Computed values

DFT-HSE06 gives Ga₃U (Pm3̄m) an E_f of -0.58 eV per atom. When Ga3U (Pm-3m) is measured, the formation enthalpy is -102 kJ/mol (Cu3Au type, 298 K, dynamic differential calorimetry).
optB86b-vdW predicts that C₅FeO₅ (C2/c) (2 GPa) (remark: doubtful) has a hole eff. mass (directional harmonic avg.) of 5.487 m₀.
DFT-PBEsol gives CuGa₂PSe₂ (I4̄m2) a calculated electronic band gap of 0.16 eV.
DFT-HSE06 gives Lu₂MoO₆ (I4̄2m) a calculated electronic band gap of 5.05 eV.